Crystal	System	Theory	Remark	Isotropic ²⁷Al hyperfine coupling a [MHz]	Axial ²⁷Al hyperfine coupling b (A∥ = a + 2b) [MHz]
AlN	carbon dopant on a nitrogen site complexed with a beryllium dopant on an aluminum site (CN–BeAl), charge -1, spin 1/2, about C3v symmetry, nucleus: Al with 4 N at 1.89 to 1.93 Å, 2.94 Å from the atom with the most spin	PBEsol on HSE06 geometries	the isotropic part lacks core polarization	2.56	0.54